Computed values

monoclinic TiCl3 in #9 by r2SCAN+U+rVV10 => computed band gap Eg 1.6 eV
Sr3TeS2 in P-3m1 by DFT-HSE06 => computed band gap Eg 2.4 eV
tetragonal Hf2Co3NiSi4 in #115 by DFT-r2SCAN => computed band gap Eg 0.0 eV
monoclinic Si2O(BO3)2 in #5 by DFT-HSE06 => computed band gap Eg 7.8 eV
hexagonal ordered B2Se1.5S1.5 in #176 by DFT-HSE06 => computed band gap Eg 2.5 eV
Cs3AuF6 in I4/m by DFT-HSE06 => computed band gap Eg 3.3 eV
monoclinic LiAlF4 in #14 by DFT-HSE06 => computed band gap Eg 10.2 eV
TlCl2 in I41/a by DFT-HSE06 => computed band gap Eg 3.1 eV